First-principles data

V_N–H complex near the Si3N4/polar Al0.25Ga0.75N interface, amorphous Si3N4 on Al0.25Ga0.75N(000-1) (N face), interface no. 2, 1.4 Å from the interface into the Si3N4 / DFT-HSE06 (remark: one site in one model; not checked against measurements) / energy released on binding a free H atom, with the defect in charge state +1 both before and after 0.80 eV / energy released on binding a free H atom, with the defect in charge state 0 both before and after 3.63 eV / binding energy with respect to free atomic hydrogen for a Fermi level at the Al0.25Ga0.75N conduction-band edge (positive means favourable) 2.32 eV
C on O's site with added H near the interface of amorphous Al2O3 on β-Ga2O3(-201), β-Ga2O3, 0.8 Å from interface 1 / DFT-r2SCAN (remark: one site in one model; includes a wider rearrangement of the stack; the passivant doesn't stay bonded at the defect; an unsure charge correction; not checked against measurements) / energy released on binding a free H atom, with the defect in charge state +5 both before and after 3.47 eV / binding energy (positive if bound) relative to a free H atom (Fermi level at mid-gap of β-Ga2O3) 2.78 eV